peroxide O-O dimer (self-trapped holes, defect charge +2) in amorphous In-Zn-O (1:3 In:Zn) by HSE06 (remark: a learned potential made the glass; not checked against measurements, and a related check on crystals missed) => standard deviation of the (+2/0) charge transition level across sites at the top of the valence band 0.25 eV, site-to-site spread (1σ) in the +2/0 transition level above E_v for sites at the top of the valence band 0.21 eV
peroxide defect formed by hole self-trapping (charge state +2) in amorphous In-Ga-Zn-O (In:Ga:Zn = 1:1:4) by r²SCAN (remark: a learned potential made the glass; not checked against measurements, and a related check on crystals missed) => standard deviation of the (+2/0) charge transition level across sites at the top of the valence band 0.22 eV, site-to-site spread (1σ) in the +2/0 transition level above E_v for sites at the top of the valence band 0.22 eV